Simulation summary

amorphous oxide with a metal composition of In:Ga:Zn = 3:1:2, O atom (of a hydroxyl; neighbours Ga at 1.92 Å (which has 4 O), Zn at 2.21 Å (3 O), In at 2.23 Å (6 O); H at 1.007 Å; 1.01 Å from the defect) at interstitial H (charge -1; as a hydroxyl; nearest metals Ga at 2.3 Å, Zn at 2.6 Å, In at 2.7 Å, Ga at 2.8 Å and In at 2.8 Å)
functional: LAK on r2SCAN geometries
remark: such values missed their lab check; a learned potential made the glass; it may ionize in a larger cell; metals trap two of the electrons, and in HSE06 such forms are almost never as stable as charge +1; the sign means little, as η is near 1
quadrupole coupling C_Q of ¹⁷O: -4.08 MHz
field-gradient asymmetry η: 0.93

amorphous indium-zinc oxide (5:1 In:Zn), O atom (bonded to 4 In; 3.03 Å from the defect) at an O vacancy holding one H (charge +1; as H on metal; the missing O was bonded to 2 In and 1 Zn; nearest metals Zn at 1.9 Å, In at 2.2 Å, In at 2.5 Å, Zn at 3.2 Å and In at 3.2 Å)
functional: HSE06 on r2SCAN geometries
remark: such values missed their lab check; a learned potential made the glass; the sign means little, as η is near 1
quadrupole coupling C_Q of ¹⁷O: 2.13 MHz

amorphous oxide with a metal composition of In:Ga:Zn = 3:2:1, O atom (bonded to 1 In, 1 Ga and 2 Zn; 2.68 Å from the defect) at an O vacancy holding one H (charge +1; as H on metal; the missing O was bonded to 1 In, 1 Ga and 2 Zn; nearest metals In at 2.0 Å, Zn at 2.1 Å, Zn at 2.3 Å, Ga at 2.5 Å and In at 3.6 Å)
functional: HSE06 on r2SCAN geometries
remark: such values missed their lab check; a learned potential made the glass; includes a lasting rearrangement of the glass
quadrupole coupling C_Q of ¹⁷O: -4.11 MHz

amorphous gallium-zinc oxide (1:2 Ga:Zn), O atom (bonded to 2 Ga and 2 Zn; 3.79 Å from the defect) at an O vacancy holding one H (charge +1; as H on metal; the missing O was bonded to 4 Zn; nearest metals Zn at 1.7 Å, Zn at 2.0 Å, Zn at 2.2 Å, Zn at 2.7 Å and Zn at 3.2 Å)
functional: LAK on r2SCAN geometries
remark: such values missed their lab check; a learned potential made the glass
quadrupole coupling C_Q of ¹⁷O: -3.17 MHz

amorphous indium-zinc oxide (2:1 In:Zn), O atom (bonded to 1 In and 3 Zn; 2.95 Å from the defect) at interstitial H (charge +1; as a hydroxyl; nearest metals Zn at 2.4 Å, In at 2.6 Å, In at 2.7 Å, In at 2.7 Å and Zn at 3.0 Å)
functional: LAK on r2SCAN geometries
remark: such values missed their lab check; a learned potential made the glass; includes a lasting rearrangement of the glass
quadrupole coupling C_Q of ¹⁷O: -2.09 MHz

amorphous oxide with a metal composition of In:Ga:Zn = 1:3:2, O atom (bonded to 1 Ga and 3 Zn; 2.84 Å from the defect) at an O vacancy holding one H (charge +1; as H on metal; the missing O was bonded to 2 Ga and 2 Zn; nearest metals Zn at 1.7 Å, Ga at 1.9 Å, Ga at 2.3 Å, Zn at 2.4 Å and Ga at 3.4 Å)
functional: LAK on r2SCAN geometries
remark: such values missed their lab check; a learned potential made the glass
quadrupole coupling C_Q of ¹⁷O: 3.09 MHz

amorphous indium-zinc oxide (1:3 In:Zn), O atom (bonded to 3 In; to 4 In without the defect; 2.90 Å from the defect) at an O vacancy with one H 2.1 Å away (charge -1; as H on metal; the missing O was bonded to 2 In and 2 Zn; the metals nearest to the vacant site are Zn at 1.7 Å, In at 2.0 Å, Zn at 2.3 Å, In at 2.6 Å and Zn at 2.6 Å)
functional: LAK on r2SCAN geometries
remark: such values missed their lab check; a learned potential made the glass; it may ionize in a larger cell; metals trap two of the electrons, and in HSE06 such forms are almost never as stable as charge +1
quadrupole coupling C_Q of ¹⁷O: 4.02 MHz

amorphous gallium-zinc oxide (2:1 Ga:Zn), O atom (bonded to 3 Ga; 2.99 Å from the defect) at an O vacancy (charge 0; the missing O was bonded to 2 Ga and 1 Zn; nearest metals Ga at 1.5 Å, Ga at 1.6 Å, Zn at 2.4 Å, Zn at 3.1 Å and Ga at 3.2 Å)
functional: r²SCAN
remark: such values missed their lab check; a learned potential made the glass
quadrupole coupling C_Q of ¹⁷O: 4.51 MHz
field-gradient asymmetry η: 0.46

amorphous In-Ga-Zn oxide (In:Ga:Zn = 2:1:2), O atom (bonded to 2 In and 1 Zn; 3.11 Å from the defect) at interstitial H (charge -1; as H on metal; nearest metals Zn at 1.6 Å, Ga at 2.9 Å, In at 3.0 Å, Zn at 3.0 Å and In at 3.5 Å)
functional: HSE06 on r2SCAN geometries
remark: such values missed their lab check; a learned potential made the glass; usually not the lowest form at this charge
quadrupole coupling C_Q of ¹⁷O: 6.38 MHz

amorphous In-Ga-Zn oxide (In:Ga:Zn = 1:1:2), O atom (bonded to 1 Ga and 2 Zn; 2.64 Å from the defect) at an O vacancy with one H 4.3 Å away (charge -1; as H on metal; the missing O was bonded to 2 In and 2 Zn; the metals nearest to the vacant site are In at 1.7 Å, Zn at 1.9 Å, Zn at 2.0 Å, Zn at 2.6 Å and Zn at 3.3 Å)
functional: r²SCAN
remark: such values missed their lab check; a learned potential made the glass; it may ionize in a larger cell; metals trap two of the electrons, and in HSE06 such forms are almost never as stable as charge +1; includes a lasting rearrangement of the glass
quadrupole coupling C_Q of ¹⁷O: -4.42 MHz
field-gradient asymmetry η: 0.55

amorphous gallium-zinc oxide (1:5 Ga:Zn), O atom (bonded to 1 Ga and 3 Zn; 3.07 Å from the defect) at an O vacancy (charge 0; the missing O was bonded to 1 Ga and 3 Zn; nearest metals Zn at 1.5 Å, Zn at 1.6 Å, Zn at 1.6 Å, Ga at 2.6 Å and Zn at 3.2 Å)
functional: HSE06 on r2SCAN geometries
remark: such values missed their lab check; a learned potential made the glass
quadrupole coupling C_Q of ¹⁷O: -3.07 MHz

In2O3 in the amorphous state, O atom (bonded to 4 In at 2.09 to 2.32 Å), defect-free, quenched sample 6
functional: r²SCAN
remark: such values missed their lab check; a learned potential made the glass
quadrupole coupling C_Q of ¹⁷O: 5.08 MHz
field-gradient asymmetry η: 0.66

amorphous oxide with a metal composition of In:Ga:Zn = 1:2:1, O atom (bonded to 1 Ga and 2 Zn; 2.92 Å from the defect) at an O vacancy with one H 3.5 Å away (charge -1; as H on metal; the missing O was bonded to 1 In and 2 Ga; the metals nearest to the vacant site are In at 1.5 Å, Ga at 1.7 Å, In at 2.6 Å, Ga at 2.9 Å and Ga at 3.2 Å)
functional: r²SCAN
remark: such values missed their lab check; a learned potential made the glass; metals trap two of the electrons, and in HSE06 such forms are almost never as stable as charge +1; the sign means little, as η is near 1
quadrupole coupling C_Q of ¹⁷O: 4.13 MHz
field-gradient asymmetry η: 0.98

amorphous indium-gallium oxide (1:5 In:Ga), O atom (bonded to 1 In and 2 Ga; 2.66 Å from the defect) at an O vacancy holding two H (charge 0; as two H on metals; the missing O was bonded to 1 In and 2 Ga; nearest metals Ga at 2.0 Å, In at 2.0 Å, Ga at 2.4 Å, Ga at 3.0 Å and Ga at 3.2 Å)
functional: LAK on r2SCAN geometries
remark: such values missed their lab check; a learned potential made the glass
quadrupole coupling C_Q of ¹⁷O: 4.31 MHz

InGaZnO4 in the amorphous state, O atom (neighbours Ga at 1.85 Å (which has 4 O), In at 2.12 Å (5 O), In at 2.14 Å (5 O); 3.62 Å from the defect) at an O vacancy with one H 2.4 Å away (charge -1; as H on metal; the missing O was bonded to 3 In and 1 Ga; the metals nearest to the vacant site are Ga at 1.4 Å, In at 1.9 Å, In at 2.1 Å, In at 2.5 Å and Ga at 3.4 Å)
functional: HSE06 on r2SCAN geometries
remark: such values missed their lab check; a learned potential made the glass; it may ionize in a larger cell; metals trap two of the electrons, and in HSE06 such forms are almost never as stable as charge +1
quadrupole coupling C_Q of ¹⁷O: 4.80 MHz
field-gradient asymmetry η: 0.34

Ga2O3 in the amorphous state, O atom (bonded to 3 Ga at 1.83 to 1.90 Å), defect-free, quenched sample 6
functional: r²SCAN
remark: such values missed their lab check; a learned potential made the glass
quadrupole coupling C_Q of ¹⁷O: 4.95 MHz
field-gradient asymmetry η: 0.17

amorphous indium-zinc oxide (1:1 In:Zn), O atom (bonded to 3 In; 3.22 Å from the defect) at an O vacancy holding one H (charge +1; as H on metal; the missing O was bonded to 3 In and 1 Zn; nearest metals Zn at 1.8 Å, In at 2.2 Å, In at 2.3 Å, In at 2.8 Å and In at 2.9 Å)
functional: LAK on r2SCAN geometries
remark: such values missed their lab check; a learned potential made the glass
quadrupole coupling C_Q of ¹⁷O: 4.05 MHz

amorphous oxide with a metal composition of In:Ga:Zn = 10:1:1, O atom (bonded to 2 In and 1 Zn; 2.65 Å from the defect) at interstitial H (charge -1; as H on metal; nearest metals In at 1.9 Å, In at 2.0 Å, Zn at 2.5 Å, In at 3.0 Å and In at 3.6 Å)
functional: HSE06 on r2SCAN geometries
remark: such values missed their lab check; a learned potential made the glass; usually not the lowest form at this charge
quadrupole coupling C_Q of ¹⁷O: -5.49 MHz

amorphous indium-zinc oxide (1:2 In:Zn), O atom (bonded to 1 In and 3 Zn; 2.83 Å from the defect) at an O vacancy holding two H (charge 0; as two H on metals; the missing O was bonded to 1 In and 3 Zn; nearest metals Zn at 1.9 Å, Zn at 2.0 Å, In at 2.1 Å, Zn at 2.7 Å and Zn at 2.9 Å)
functional: HSE06 on r2SCAN geometries
remark: such values missed their lab check; a learned potential made the glass
quadrupole coupling C_Q of ¹⁷O: -1.85 MHz

amorphous oxide with a metal composition of In:Ga:Zn = 1:1:4, O atom (bonded to 3 In and 1 Ga; to 2 In and 1 Ga without the defect; 2.43 Å from the defect) at an O vacancy (charge +2; the missing O was bonded to 1 Ga and 3 Zn; nearest metals Ga at 1.8 Å, Zn at 2.0 Å, Zn at 2.3 Å, Zn at 2.5 Å and Ga at 2.9 Å)
functional: LAK on r2SCAN geometries
remark: such values missed their lab check; a learned potential made the glass
quadrupole coupling C_Q of ¹⁷O: -4.36 MHz

amorphous oxide with a metal composition of In:Ga:Zn = 4:2:3, O atom (bonded to 1 In, 1 Ga and 1 Zn; 3.18 Å from the defect) at an O vacancy (charge 0; the missing O was bonded to 1 In, 1 Ga and 1 Zn; nearest metals Ga at 1.7 Å, Zn at 1.9 Å, In at 2.4 Å, Zn at 3.0 Å and Zn at 3.5 Å)
functional: HSE06 on r2SCAN geometries
remark: such values missed their lab check; a learned potential made the glass
quadrupole coupling C_Q of ¹⁷O: 5.05 MHz

amorphous Ga-Zn oxide (Ga:Zn = 5:1), O atom (bonded to 3 Ga; 3.84 Å from the defect) at an O vacancy (charge +2; the missing O was bonded to 3 Ga; nearest metals Ga at 2.0 Å, Ga at 2.1 Å, Ga at 2.7 Å, Ga at 2.9 Å and Ga at 3.3 Å)
functional: HSE06 on r2SCAN geometries
remark: such values missed their lab check; a learned potential made the glass; includes a lasting rearrangement of the glass
quadrupole coupling C_Q of ¹⁷O: 5.40 MHz

amorphous In-Ga oxide (In:Ga = 2:1), O atom (bonded to 2 In and 2 Ga; 3.30 Å from the defect) at interstitial H (charge +1; as a hydroxyl; nearest metals In at 2.3 Å, Ga at 2.4 Å, Ga at 2.7 Å, In at 3.0 Å and In at 3.2 Å)
functional: LAK on r2SCAN geometries
remark: such values missed their lab check; a learned potential made the glass; the sign means little, as η is near 1
quadrupole coupling C_Q of ¹⁷O: -1.98 MHz

amorphous gallium-zinc oxide (1:1 Ga:Zn), O atom (bonded to 2 Ga and 1 Zn at 1.84 to 1.98 Å), defect-free, quenched sample 8
functional: HSE06 on r2SCAN geometries
remark: such values missed their lab check; a learned potential made the glass
quadrupole coupling C_Q of ¹⁷O: 5.92 MHz

amorphous oxide with a metal composition of In:Ga:Zn = 1:3:6, O atom (bonded to 1 In and 2 Ga; 2.97 Å from the defect) at interstitial H (charge -1; as H on metal; nearest metals Ga at 1.6 Å, Ga at 2.0 Å, Ga at 2.9 Å, In at 3.0 Å and Zn at 3.3 Å)
functional: HSE06 on r2SCAN geometries
remark: such values missed their lab check; a learned potential made the glass; usually not the lowest form at this charge
quadrupole coupling C_Q of ¹⁷O: 6.11 MHz

amorphous indium-zinc oxide (1:5 In:Zn), O atom (bonded to 2 In and 2 Zn; 2.86 Å from the defect) at an O vacancy (charge +2; the missing O was bonded to 4 Zn; nearest metals Zn at 2.2 Å, Zn at 2.2 Å, Zn at 2.3 Å, Zn at 2.6 Å and In at 2.9 Å)
functional: HSE06 on r2SCAN geometries
remark: such values missed their lab check; a learned potential made the glass
quadrupole coupling C_Q of ¹⁷O: 4.11 MHz

amorphous oxide with a metal composition of In:Ga:Zn = 2:1:1, O atom (bonded to 1 In, 1 Ga and 2 Zn; to 1 In, 1 Ga and 1 Zn without the defect; 3.44 Å from the defect) at interstitial H (charge -1; as a hydroxyl; nearest metals Ga at 2.4 Å, In at 2.5 Å, Ga at 2.7 Å, Zn at 2.7 Å and In at 2.7 Å)
functional: LAK on r2SCAN geometries
remark: such values missed their lab check; a learned potential made the glass; metals trap two of the electrons, and in HSE06 such forms are almost never as stable as charge +1; includes a lasting rearrangement of the glass
quadrupole coupling C_Q of ¹⁷O: 3.31 MHz

amorphous In-Ga oxide (In:Ga = 3:1), O atom (bonded to 2 In and 1 Ga at 1.90 to 2.14 Å), defect-free, quenched sample 8
functional: HSE06 on r2SCAN geometries
remark: such values missed their lab check; a learned potential made the glass
quadrupole coupling C_Q of ¹⁷O: 4.63 MHz

amorphous In-Ga-Zn oxide (In:Ga:Zn = 2:3:1), O atom (bonded to 3 Ga at 1.91 to 1.96 Å), defect-free, quenched sample 4
functional: r²SCAN
remark: such values missed their lab check; a learned potential made the glass; the sign means little, as η is near 1
quadrupole coupling C_Q of ¹⁷O: 4.17 MHz
field-gradient asymmetry η: 0.92

amorphous oxide with a metal composition of In:Ga:Zn = 1:4:1, O atom (bonded to 1 In and 2 Ga; 3.21 Å from the defect) at an O vacancy (charge +2; the missing O was bonded to 2 Ga and 1 Zn; nearest metals Zn at 2.0 Å, Ga at 2.4 Å, Ga at 3.0 Å, Zn at 3.5 Å and In at 3.6 Å)
functional: r²SCAN
remark: such values missed their lab check; a learned potential made the glass
quadrupole coupling C_Q of ¹⁷O: 4.95 MHz
field-gradient asymmetry η: 0.56

amorphous indium-gallium oxide (1:2 In:Ga), O atom (bonded to 1 In and 2 Ga at 1.86 to 2.18 Å), defect-free, quenched sample 7
functional: r²SCAN
remark: such values missed their lab check; a learned potential made the glass
quadrupole coupling C_Q of ¹⁷O: 5.20 MHz
field-gradient asymmetry η: 0.28

amorphous In-Ga-Zn oxide (In:Ga:Zn = 3:1:1), O atom (bonded to 1 In, 1 Ga and 2 Zn; 3.80 Å from the defect) at interstitial H (charge -1; as a hydroxyl; nearest metals Zn at 2.3 Å, In at 2.4 Å, In at 2.5 Å, In at 3.0 Å and In at 3.2 Å)
functional: LAK on r2SCAN geometries
remark: such values missed their lab check; a learned potential made the glass; it may ionize in a larger cell; metals trap two of the electrons, and in HSE06 such forms are almost never as stable as charge +1
quadrupole coupling C_Q of ¹⁷O: -2.33 MHz